DFT results

| Compound | Space group | Method | Real permittivity ε′ at 633 nm | Imaginary dielectric function ε_2(633 nm) |
|---|---|---|---|---|
| Bi2 Ge1 Pd8 | Immm | r2SCAN | -5.6 | 17 |